Task: estimate the HSE06 result for tetragonal Mn1 Zn1 Zr2 (P4/mmm).
Answer: average volume per atom 17.3 Å3/atom

Q: What does r2SCAN give for rhombohedral Co1 Mn5 Ni1 (R3m) (under biaxial strain of -2% in the (0001) plane)?
A: The unit-cell parameter a is 2.395 Å, the cell length c is 42.50 Å, the ρ_calc is 9.258 g/cm³, the average distance from each atom to its closest neighbor is 2.395 Å, the shortest Co–neighbor distance in the first coordination shell is 2.395 Å and the maximum first-shell bond length around cobalt is 2.480 Å.

Q: What does r2SCAN give for tetragonal Co4 Mn3 (I4mm)?
A: The average volume per atom is 12.4 Å3/atom.

Q: What does PBEsol give for triclinic Ag2 Cu1 O4 P1 (P1) (under uniaxial strain of +1.6% in the [001] direction)?
A: The average volume per atom is 12.5 Å3/atom.

Task: estimate the r2SCAN result for monoclinic Cu4 Ge2 S1 Se4 Te1 (Cm) (under biaxial strain of -2% in the (010) plane).
Answer: ΔE vs. the undeformed cell 7.274 meV atom⁻¹ and average of the two in-plane principal stresses (tension taken as positive) -2.570 GPa

Q: What does TASK give for cubic Ba1 O6 Ru1 Sc1 Sr1 (F4̄3m) (remark: not the ground state)?
A: The highest spin moment of any atom is 2.098 μB.

Task: estimate the r2SCAN result for monoclinic Pd1 Pt4 (C2/m) (at 8 GPa).
Answer: unit-cell parameter a 9.152 Å, b-axis lattice constant 2.755 Å, cell length c 6.750 Å, ρ_calc 19.89 g/cm³, average distance from each atom to its closest neighbor 2.738 Å and shortest Pd–neighbor distance in the first coordination shell 2.747 Å

Q: What does HSE12s give for TiVCSi (P-3m1) (-1.6% uniaxial strain along [0001])?
A: The calculated band gap is 0.00 eV.